When RhH(PF3)4 adsorbed on Rh(111) precovered with 7.6 O per nm² (1.57 nm² cell) is calculated with rev-vdW-DF2 (remark: this method missed its lab check on clean surfaces; an adsorbed state may be short-lived; it may split as it lands; the layer has a lower arrangement that the search missed; the search may have missed a lower arrangement of the layer; it binds differently on the clean surface), the change in adsorption energy from the clean surface (positive if weaker) is 0.58 eV. We ran r²SCAN+rVV10//rev-vdW-DF2 on RuCl4 adsorbed on O-precovered Ru(0001) with 9.8 O atoms per nm² (1.02 nm² cell) (remark: the same calculation in rev-vdW-DF2 missed its lab check on clean surfaces; it may split as it lands; may be bound too weakly, as this method favours another spin) and found that its change in adsorption energy from the clean surface (positive if weaker) is 3.72 eV. When CH2 adsorbed on Ir(111) precovered with 2.9 CH2CHCH2 per nm² (1.03 nm² cell) is calculated with optB88-vdW//rev-vdW-DF2 (remark: the same calculation in rev-vdW-DF2 missed its lab check on clean surfaces; an adsorbed state may be short-lived), the change in adsorption energy from the clean surface (positive if weaker) is 0.03 eV.